{"compound": "monoclinic hafnium dioxide", "system": "Si_Hf-Sn_Hf associate, charge -1, spin 1/2, about C1 symmetry, nucleus: O with 3 Hf at 2.16 to 2.21 Å, 1 Sn at 2.28 Å and 1 O at 2.48 Å, 2.28 Å from the atom with the most spin", "method": "DD-PBE0 on HSE06 geometries", "remark": "this charge is never the stable one", "¹⁷O hyperfine coupling (Axx + Ayy + Azz)/3 [MHz]": -119, "A_dip(¹⁷O) (A∥ = A_iso + 2A_dip) [MHz]": -17.4, "nuclear quadrupole coupling constant of ¹⁷O [MHz]": -1.31, "spin density integrated over the atom's Voronoi cell [electrons]": 0.123}
{"compound": "theta-aluminium oxide", "system": "Ga_Al-V_O associate, charge -1, spin 1/2, on the Al site with 4 O at a mean 1.77 Å and the O site with 3 Al at a mean 1.79 Å, about C1 symmetry, nucleus: O with 3 Al at 1.88 to 1.94 Å and 1 Ga at 1.99 Å, 4.54 Å from the atom with the most spin", "method": "DD-PBE0 on HSE06 geometries", "¹⁷O hyperfine coupling (Axx + Ayy + Azz)/3 [MHz]": -67.2, "A_dip(¹⁷O) (A∥ = A_iso + 2A_dip) [MHz]": -6.49, "nuclear quadrupole coupling constant of ¹⁷O [MHz]": -0.57, "spin density integrated over the atom's Voronoi cell [electrons]": 0.045}
{"compound": "monoclinic ZrO2", "space_group": "P21/c", "system": "Ag on Zr's site, charge -2, spin 1/2, about C1 symmetry, nucleus: O with 2 Zr at 1.99 to 2.08 Å and 1 Ag at 2.07 Å, 2.07 Å from the atom with the most spin", "method": "r2SCAN on HSE06 geometries", "remark": "in a test radical the isotropic part was over 25% off the all-electron value", "¹⁷O hyperfine coupling (Axx + Ayy + Azz)/3 [MHz]": -62.7, "A_dip(¹⁷O) (A∥ = A_iso + 2A_dip) [MHz]": -22.3}